Calculated properties

Cd<sub>0.25</sub>Zn<sub>0.75</sub>Te in P6<sub>3</sub>mc, random mixed crystal by r2SCAN+rVV10 => mean nearest-neighbor Zn–Te bond distance 2.64 Å, mean nearest-neighbor Cd–Te bond distance 2.80 Å
vanadium(IV) selenide in R3m by r2SCAN+rVV10 => exfoliation energy normalised by in-plane area 21.7 meV Å⁻², E<sub>exfoliation</sub> 70 meV per atom, ionisation energy I of the free-standing layer 5.93 eV, E<sub>vac</sub> − E<sub>CBM</sub> (monolayer) 5.29 eV, net magnetic moment of the monolayer 1 μB per formula unit